Calculated properties

## AlTe [P63/mmc]
r2SCAN with spin–orbit coupling results
remark: The undoped crystal's own electrons and holes change the coefficient by 10 μV/K or more up to 10¹⁸ per cm³ at 900 K, and the second set's often at heavier doping and lower temperature too. Those values hang on the gap, and on giving electrons and holes the same relaxation time. r2SCAN usually makes a gap too narrow. HSE06 gives these bands a gap of 1.38 eV
equilibrium electron-hole pair density of the undoped crystal at 600 K: 2.1e+15 cm⁻³
equilibrium electron-hole pair density of the undoped crystal at 900 K: 1.3e+17 cm⁻³